{"formula": "Cd2Co6Si3Zn", "sg": "Cmmm, orthorhombic", "xc": "PBEsol", "remark": "doubtful: it relaxed to a cell whose proportions differ from the given one's by over 8%", "bulk modulus [GPa]": 186}